compound & symmetry & functional & result \\
\hline
LiAcOI2 & P4/nmm & r2SCAN+rVV10 & distance to the next valence band 0.00 eV \\
La2MnSi & Amm2 & DFT-r2SCAN & site moments (Mn) 3.87 μB \\